Computed values

* VTe [P4/nmm], (001) surface plane: r²SCAN+rVV10 ionization energy 4.97 eV
* K3LiSiO4 [P21/c], (001) surface plane: DFT (r2SCAN) ionization energy 3.24 eV
* Ge2V3S6 [R-3], (10-11) surface plane: DFT (r2SCAN) ionization energy 4.91 eV
* SrAu2S2 [I41/amd], (103) surface plane: DFT (r2SCAN) ionization energy 5.25 eV
* Hg2CdSeS2 [Cmc21], (100) surface plane: r²SCAN+rVV10 ionization energy 5.42 eV
* LaBiOSeS [P4/nmm], (001) surface plane: r²SCAN+rVV10 ionization energy 5.45 eV
* CsRb2AuPb2Sn2 [Pmmn], (110) surface plane: r²SCAN+rVV10 ionization energy 2.40 eV
* SrMn3O4 [Cc], (010) surface plane: r²SCAN+U ionization energy 3.01 eV
* ZnAl2S4 [R32], (02-21) surface plane: DFT (r2SCAN) ionization energy 6.07 eV
* Ga2O3 [I4/m], (110) surface: DFT (r2SCAN) ionization energy 7.26 eV
* AlO(NO3) [Pnma], (101) surface: DFT (r2SCAN) ionization energy 8.40 eV
* BiAuO2 [C2/m], (20-1) surface plane: DFT (r2SCAN) ionization energy 3.83 eV
* Bi2Te2O7 [C2/m], (11-1) surface plane: DFT (r2SCAN) ionization energy 5.54 eV
* Ba3NF3 [P21/m], (10-1) surface plane: DFT (r2SCAN) ionization energy 2.86 eV
* FeO3 [I222], (110) surface plane: r²SCAN+U ionization energy 7.44 eV
* RbBH4 [P42/nmc], (110) surface plane: DFT (r2SCAN) ionization energy 6.93 eV
* HgF2 [Cmce], (131) surface plane: DFT (r2SCAN) ionization energy 8.10 eV
* Re3Se4Cl [P-1], (001) surface plane: r²SCAN+rVV10 ionization energy 6.67 eV
* BiCoO3 [Pnma], (100) surface plane, no spin: DFT (r2SCAN) ionization energy 5.09 eV
* Sr3LaMo3O12 [P-1], (001) surface plane: r²SCAN+U ionization energy 3.60 eV
* CrSeBr [P-3m1], (0001) surface plane: r²SCAN+rVV10 ionization energy 5.28 eV
* Na4Ga2S5 [P21/c], (10-2) surface plane: DFT (r2SCAN) ionization energy 4.43 eV
* LiBrF4 [P4/nmm], (001) surface plane: r²SCAN+rVV10 ionization energy 7.78 eV
* Y2BC2H [Pnma], (110) surface plane: DFT (r2SCAN) ionization energy 3.39 eV